Calculated properties

cubic TaFe4Zn (F-43m, #216), Sc on the Ta site, 1-in-4 replacement | r2SCAN | electronic density of states near the Fermi level (within about 0.4 eV) 0.724 states/eV per atom | degree of spin polarisation around E_F -25.48 % | net spin magnetization integrated over the cell 30.16 μB | highest spin magnetic moment among all atomic sites 2.307 μB
trigonal CaMg6Y2 (P-31m, #162), neutral Mg-site vacancy, 54-atom supercell, elemental reference states | PET-MAD-S 1.6 (machine-learned potential) | E_f 1.19 eV
monoclinic Mn2GeBr6 (C2/m, #12), nanosheet, 1L | HSE06 | conduction band minimum below the vacuum level 3.04 eV
tetragonal TaRu3Ni3Al5 (P4mm, #99), Mn on the Ru site (next to 8 Al, 1 Ni and 5 Ru), 1-in-12 replacement | BEEF-vdW | electronic density of states near the Fermi level (within about 0.4 eV) 0.549 states/eV per atom | degree of spin polarisation around E_F -5.40 % | net spin magnetization integrated over the cell 2.62 μB | highest spin magnetic moment among all atomic sites 2.478 μB
monoclinic InGa3Al2P6(100) surface (C2, #5), 17.6 Å thick | HSE06 | specific surface energy 0.91 J/m^2
ZrPtCuAl (F-43m) | PBEsol | elastic constant C44 41.78 GPa | polycrystalline Poisson's ratio ν (Hill average) 0.416 | speed of sound (longitudinal, polycrystalline) 4.576 km/s | polycrystalline transverse sound velocity 1.736 km/s | Θ_D (elastic) 234.3 K
tetragonal CaAl2Se4(100) surface (I422, #97), 3.7 Å thick | HISS | computed E_g (direct) 4.218 eV
monoclinic Pt3Cu4(001) surface (C2/m, #12), 12.2 Å thick | r2SCAN | computed bandgap energy 0.00 eV